Calculated properties

[DFT-HSE06] 3C-SiC in F-43m, interstitial C, 3C polytype, charge +1, spin 1/2, about D2 symmetry, nucleus: Si with 4 C at 1.88 to 1.90 Å, 3.49 Å from the atom with the most spin, mean of 4 alike: net spin within the atom's Voronoi cell = 0.001 electrons
[DFT-HSE06] diamond cubic Si, single vacancy paired with substitutional Al, charge -1, spin 1, about D3d symmetry, nucleus: Si with 4 Si at 2.35 to 2.36 Å, 3.96 Å from the atom with the most spin, mean of 12 alike (remark: the ground state is unsure): net spin within the atom's Voronoi cell = 0.019 electrons, site-projected net spin of s character (PAW sphere) = 0.001 electrons, integrated p spin density inside the atomic PAW sphere = 0.009 electrons
[PBEsol on HSE06 geometries] α-quartz SiO2 in P3221, interstitial Au, charge +2, spin 1/2, about C2 symmetry, nucleus: Au with 2 O at 2.04 Å, part of the defect and with the most spin: net spin within the atom's Voronoi cell = 0.496 electrons
[DFT-HSE06] beta-Si3N4, N vacancy paired with substitutional B on the Si site, charge -1, spin 1/2, on the N site with 3 Si at a mean 1.73 Å, about Cs symmetry, nucleus: Si with 3 N at 1.81 to 1.83 Å, with the most spin, mean of 2 alike (remark: this charge is never the stable one): net spin within the atom's Voronoi cell = 0.302 electrons, site-projected net spin of s character (PAW sphere) = 0.101 electrons, integrated p spin density inside the atomic PAW sphere = 0.079 electrons, d-projected spin magnetization within the atom's PAW sphere = 0.002 electrons
[PBEsol on HSE06 geometries] baddeleyite-type HfO2, substitutional W on the Hf site, charge -1, spin 3/2, about C1 symmetry, nucleus: W with 7 O at 2.03 to 2.72 Å, part of the defect and with the most spin: net spin within the atom's Voronoi cell = 2.058 electrons
[PBEsol on HSE06 geometries] zinc-blende Si0.5Ge0.5, H interstitial paired with a Si vacancy, an ordered alloy, charge -2, spin 1/2, about Cs symmetry, nucleus: Ge with 3 Si at 2.41 to 2.47 Å and 1 H at 2.69 Å, with the most spin, mean of 2 alike: net spin within the atom's Voronoi cell = 0.143 electrons